Calculated properties

Crystal	Theory	Remark	Segregation energy E_seg with respect to the same type of site at a depth of 5.7 Å (negative if this site is favoured) [eV]
Al-terminated NiAl(100) slab with one Sb atom substituted for Al in its uppermost atomic plane	RPBE on rescaled rev-vdW-DF2 geometries	the same calculation in rev-vdW-DF2 missed its lab check on pure metals; run without spin, though it may be magnetic; metastable, as the impurity lies lower away from the site	-2.40